Simulation summary

amorphous SiO$_{2}$ with 4.1 OH/nm², band of the Si-O stretch of OH bonded to Si (mixed with the bend of OH bonded to Si; the 3rd highest in wavenumber of 3 such; one mode per cell) at the reacting site after the step O-H* + O-Ru(C5H5)* → (O)2Ru* + CpH (earlier: RuCp2 binds at O-H and loses Cp as CpH), A$_{cell}$ = 1.5 nm² by r2SCAN+rVV10 (remark: such values missed their lab check in r2SCAN+rVV10; one small patch, and a learned potential made the glass; the product may have lower forms) → vibrational frequency in the harmonic approximation 888 cm⁻¹
clean Si(001)-2×1, band of the antisymmetric Ge-H stretch of GeH3 bonded to Si (one mode per cell) at the reacting site after the step GeH4(g) → GeH3* + H* (at the two atoms of one dimer (bare Si and bare Sn)), 2.4 nm² cell by r2SCAN+rVV10 (remark: the product may have lower forms) → vibrational frequency in the harmonic approximation 2148 cm⁻¹, anharmonicity-corrected wavenumber (Morse model) 2071 cm⁻¹, vibrational wavenumber in the harmonic approximation with hydrogen exchanged for deuterium 1532 cm⁻¹